{"compound": "Sc2CoRuO6", "space_group": "C2/m", "method": "optB88-vdW", "calculated band gap [eV]": 0.00}
{"compound": "NaSrP", "space_group": "P-62m", "system": "+1% biaxial strain in the (0001) plane, other dimensions held", "method": "HSE06@PBE", "calculated band gap [eV]": 1.87}
{"compound": "ScInAl2O6", "space_group": "P-3m1", "method": "HSE", "calculated band gap [eV]": 4.63}
{"compound": "Cs2SiP2", "space_group": "Ibam", "system": "uniaxial strain ε = -1% along [010]", "method": "GGA-PBE", "calculated band gap [eV]": 1.31}
{"compound": "NaTa3O8", "space_group": "Pmmn", "method": "HSEsol", "calculated band gap [eV]": 4.59}
{"compound": "zinc-blende BP", "system": "uniaxial [111] strain of +3%, laterally clamped", "method": "r²SCAN", "calculated band gap [eV]": 1.35, "observed": "unstrained BP (zinc blende, F-43m): band gap = 2.0 eV"}
{"compound": "In2GaAlSb4", "space_group": "Pm", "system": "biaxially strained by -0.8% in the (100) plane", "method": "HSE06@PBE", "calculated band gap [eV]": 0.78}
{"compound": "Lu2ScTl9", "space_group": "P-3m1", "method": "PBEsol+SOC", "calculated band gap [eV]": 0.00}
{"compound": "α-GeS", "system": "uniaxial strain ε = -1% along [001]", "method": "GLLB-SC", "remark": "doubtful: the k-points may have missed a band edge, or a crossing of bands", "calculated band gap [eV]": 1.80, "observed": "unstrained GeS (Pnma): band gap = 1.8 eV (300 K)"}
{"compound": "W3MoO12", "space_group": "Cmmm", "system": "+6.75% shear strain between [001] and [100]", "method": "DFT-LDA", "remark": "doubtful: the gap is so narrow that the bands may be crossed or inverted", "calculated band gap [eV]": 0.12}
{"compound": "wurtzite CdSe", "space_group": "P63mc", "system": "+2.4% biaxial strain in the (0001) plane", "method": "HSE", "calculated band gap [eV]": 1.06, "observed": "unstrained CdSe (hexagonal, P63mc): band gap = 1.8 eV"}
{"compound": "NaBaCeAsO6", "space_group": "F-43m", "system": "biaxially strained by -3% in the (001) plane", "method": "HSE", "calculated band gap [eV]": 3.98}
{"compound": "WMo3Se2Te6", "space_group": "P3m1", "system": "-2.4% biaxial strain in the (0001) plane", "method": "r2SCAN+rVV10", "calculated band gap [eV]": 0.44}
{"compound": "Ni2PdIn3", "space_group": "Cmmm", "method": "r²SCAN", "calculated band gap [eV]": 0.00}
{"compound": "BaSrP4O12", "space_group": "P2/m", "system": "shear strain of +0.75% between the [100] and [010] directions", "method": "HSE06@PBE", "calculated band gap [eV]": 7.03}
{"compound": "Sr2H2ClBr", "space_group": "P4mm", "method": "GW (G₀W₀@LDA)", "calculated band gap [eV]": 5.98}
{"compound": "HfVS4", "space_group": "C2/m", "system": "antiferromagnetic order between adjacent (010) planes", "method": "HSEsol", "calculated band gap [eV]": 0.00}
{"compound": "GeSe", "system": "sheet, -1.5% biaxial strain in its plane", "method": "GGA-PBEsol", "calculated band gap [eV]": 0.63}
{"compound": "HfTi3Si4", "space_group": "Pm", "method": "r2SCAN+rVV10", "calculated band gap [eV]": 0.00}
{"compound": "TaNbO5", "space_group": "Pmm2", "system": "shear strain of +3.38% between the [100] and [001] directions", "method": "r²SCAN", "calculated band gap [eV]": 2.43}
{"compound": "Ag2Cu2Al", "space_group": "R3m", "system": "+1.6% biaxial (0001) strain at constant perpendicular cell length", "method": "GGA-PBEsol", "calculated band gap [eV]": 0.00}
{"compound": "Hf2WMoN4", "space_group": "C2/m", "system": "at 4.5 GPa", "method": "revPBE", "calculated band gap [eV]": 0.00}
{"compound": "IrSi", "space_group": "F-43m", "system": "at 12 GPa", "method": "WC", "calculated band gap [eV]": 0.00}
{"compound": "V5B2Si", "space_group": "I4/mcm", "system": "+2% biaxial strain in the (001) plane", "method": "WC", "calculated band gap [eV]": 0.00}